Simulation summary

| compound | space group | case | theory | r2SCAN-BTE phonon thermal conductivity at 300 K, maximised over all directions [W/m-K] | isotope-pure κ_ph at T = 300 K, averaged over directions (BTE, r2SCAN) [W/m-K] | Γ_4ph/Γ_total of heat-carrying phonons at 300 K (r2SCAN, BTE) [%] | phonon mean-free-path at a normalised accumulated thermal conductivity of 0.5 at 300 K (Peierls–Boltzmann equation, r²SCAN) [nm] | phononic thermal conductivity κ_ph parallel to the crystallographic a axis at 300 K from the BTE at the r2SCAN level [W/m-K] | r2SCAN lattice thermal conductivity κ_L in the b direction at 300 K from the phonon Boltzmann equation [W/m-K] |
|---|---|---|---|---|---|---|---|---|---|
| KNbO2 | P63/mmc | temperature: 300 | r2SCAN meta-GGA | 36.11 | 27.94 | 10.4 | 31.1 | 36.11 | 36.11 |